Computed values

- cubic perovskite barium zirconate, As_O, 1 out of 24: r2SCAN average of the 2 shortest interatomic distances from the doping site 2.485 Å, relative change in volume per atom 3.558 %
- CuSr2P2O8 (No. 12), neutral O_i, 26 atoms per supercell: PBEsol+U (remark: not the ground state; doubtful: the run may have ended in a false, metastable or unconverged electronic or spin state) total spin moment m_s of the cell 0.000 μB, maximum local spin moment 0.000 μB
- Mg3Al2SiO8 (Cm): PBEsol formation energy per atom -2.79 eV atom⁻¹
- SrB2C2, (100) slab, ~8 Å slab cut parallel to the {110} planes of the tetragonal parent structure: PBEsol E_vac − E_CBM 3.59 eV